| formula | symmetry | theory | energy difference ΔE with respect to the P$\bar{4}$21m phase [meV atom⁻¹] |
|---|---|---|---|
| VNbO$_4$ | Cmmm, no. 65 | PET-OMat-S (machine-learned potential) | 26.41 |